Calculated properties

- adsorbate-free wurtzite-structure ZnO(10-10), ordered monolayer of the phosphonic acid C11H25O4P (R-PO(OH)2 → RPO3H* + H*, R = 11-hydroxyundecyl, H* on a surface anion), 2.98 molecules/nm², 1 per cell: rev-vdW-DF2 (remark: this kind of calculation missed its lab check) molecular layer thickness, taken as the vertical distance from the uncoated surface's top atom to the layer's top atom, H not counted 11.5 Å
- clean (10-10)-oriented GaN surface, O atom (bonded to H and O, and to Ga of the surface) of intact adsorbed H2O2, at a coverage of 1.01/nm²: r2SCAN+rVV10 (remark: at best metastable, as a reacted form is lower) internuclear distance of the oxygen-hydrogen bond 0.97 Å, bond length d(O-O) 1.47 Å, distance from adsorbate O to the bonded surface Ga atom 2.05 Å, z coordinate relative to the highest non-hydrogen atom of the slab without adsorbate 1.8 Å
- AlN, substitutional Hf impurity at the Al site neighboring a substitutional O impurity at the N site (Hf_Al–O_N), Cs geometry, charge q = 0: RPBE at r2SCAN's lattice mean O–Al distance (defect O to 2 Al neighbours) 1.794 Å
- (-111) facet of monoclinic HfO2 hydroxylated to 2.3 terminal and 2.3 bridging OH sites per nm², band of the bend of OH bonded to Hf and In (the higher in wavenumber of 2 such; one mode per cell) at the reacting site after the step O-H* + InMe3 → O-InMe2* + CH4, supercell cross-section 1.3 nm²: rev-vdW-DF2 (remark: such values missed their lab check in r2SCAN+rVV10; the product may have lower forms) harmonic wavenumber 921 1/cm
- an adlayer of atomic F on Rh(100), 1.16 nm² cell: optB88-vdW//rev-vdW-DF2 average formation energy per adsorbate at a coverage of 17.2 nm⁻², relative to gas-phase F2 -2.18 eV, average formation energy per adsorbate at a coverage of 18.1 nm⁻², relative to gas-phase F2 -2.05 eV
- La2Si2O7 (amorphous), reaction Si-O + HF → Si-F + H-O of one molecule with one Si-O bond, at a representative 1.61 Å Si–O bond, attacked Si coordinated by 4 O, leaving O by 1 Si and 3 La at 94°, 96° and 145° to the bond: transition-state theory on r2SCAN+rVV10 (remark: not checked against measurements; a learned potential made the glass; other bonds change too; may be several orders of magnitude too high; the search is unsure in glasses with a metal; rough, as the saddle's unstable mode wasn't resolved; the attacked bond doesn't fully break; no tunnelling or back reaction) log10(r/s⁻¹) for the per-bond rate r at 25 °C and an equilibrium gas pressure of 1 bar -8.3
- amorphous Al2O3 with 7.2 OH per nm², C atom (bonded to 3 H and N; one of 6 alike) of intact adsorbed ZrCp(NMe2)3, coverage 0.45 per nm²: r2SCAN+rVV10 (remark: one small patch, and a learned potential made the glass; the surface is metastable, as it has a lower form; at best metastable, as a reacted form is lower; a bond of the surface opens) minimum C–H bond length 1.09 Å, C-H bond length (max) 1.10 Å, internuclear distance of the carbon-nitrogen bond 1.46 Å, z coordinate relative to the highest non-hydrogen atom of the slab without adsorbate 2.4 Å
- cristobalite-like GeSe2 (I-42d), interstitial N: r2SCAN+rVV10 with HSE06 band edges (remark: a lower state may be missing) ZPL for capture of a valence-band hole (initial charge state -1) 1.35 eV, reorganisation energy λ for hole capture by a centre of charge -1 0.80 eV, avg. phonon energy (h⁺ capture at q = -1) 21 meV, lower-bound Huang-Rhys factor for capture of a hole by the defect with charge -1 37.8, classical activation energy for non-radiative capture of a hole by the defect with charge -1 0.09 eV, PL FWHM (300 K, hole capture, initial charge -1) 0.49 eV
- amorphous In-Ga oxide (In:Ga = 1:1), O atom (bonded to 3 In and 1 Ga; 2.76 Å from the defect) at an O vacancy holding one H (charge +1; as H on metal; the missing O was bonded to 2 In and 2 Ga; nearest metals Ga at 1.6 Å, In at 2.2 Å, In at 2.3 Å, Ga at 2.6 Å and Ga at 3.6 Å): LAK on r2SCAN geometries (remark: such values missed their lab check; a learned potential made the glass) nuclear quadrupole coupling constant C_Q of ¹⁷O -1.68 MHz
- gas-phase dissociation Co(acac)(C4H6) → Co(C4H6) + acac, acac: acetylacetonato, ligand: butadiene: ωB97M-V//ωB97X-D3(BJ) (remark: not checked against measurements; spin-contaminated; a ground state's spin is unsure) dissociation energy at 0 K 4.45 eV
- hydroxylated α-cristobalite SiO2(101) (single silanols, 4.9 OH/nm²), band of the torsion of OH bonded to Si (mixed with the Hf-C stretch of CH3 bonded to Hf; one mode per cell) at the reacting site after the step O-H* + Hf(MeCp)2Me(OMe) → O-Hf(MeCp)2Me* + MeOH, supercell cross-section 1.6 nm²: rev-vdW-DF2 (remark: not checked against measurements; the product may have lower forms) integrated IR absorption intensity per cell, polarised along the surface normal 0.6 km/mol
- reaction HCOOH* → HCOO* + H* on Ru(10-15) precovered with 0.6 p-cymene per nm², 1.69 nm² cell, cymene: p-cymene: rev-vdW-DF2 (remark: not checked against measurements; an adsorbed state may be short-lived; the search may have missed a lower arrangement of the layer) ΔE of reaction with adsorbates at infinite separation -1.23 eV
- (110) face of AlAs, otherwise bare, reaction CH3* + H* → CH4(g) (recombinative desorption) at two bonded surface atoms (Al-CH3 and As-H), slab area 1.36 nm² per cell: HSE06-D3(BJ)//r2SCAN+rVV10 (remark: its k-points omit Γ, so the gap may be too wide) vacuum-referenced LUMO level of the slab after the step and desorption of any gaseous product -3.80 eV
- dissociation of adsorbed SiH3CH3 into adsorbed CH3 and SiH3 on the Si-terminated (112) surface of tetragonal MoSi2 carrying 4.0 PF3 per nm², cell cross-section 1.24 nm^2: RPBE//rev-vdW-DF2 (remark: the layer has a lower arrangement that the search missed; counts from the reactant's rearranged layer; the top may be too high, as its layer is in a higher form than the reactant's; the search may have missed a lower arrangement of the layer; only an estimate, as no saddle converged) apparent activation energy relative to the gas-phase reactant 2.00 eV
- t-ZrO2:Ga (P42/nmc) with 6.25% Ga on the cation sublattice and 1.56% charge-compensating V_O on the O sublattice, Zr30Ga2O63 SQS supercell, one configuration, matched to the polar phase's (111) plane at +1% biaxial strain, own lowest-energy orientation: PBEsol (remark: the same calculation in r2SCAN+rVV10 missed its lab check) energy relative to the polar orthorhombic Pca2_1 film 1.6 meV per formula unit
- a shorted capacitor of polar (Pca21) Hf0.5Zr0.5O2 (001) between Mo(110) electrodes, 8 cation planes thick, ordered alloy, bcc Mo strained to fit the film, abrupt single-domain model, polarization counted from cubic fluorite, with Sr in place of all the outermost cations and 1 O removed for each outermost cation at its top interface, polarized away from the top interface: r2SCAN+rVV10 (remark: not checked against measurements) film-center-to-bulk ratio of out-of-plane polarization 86 %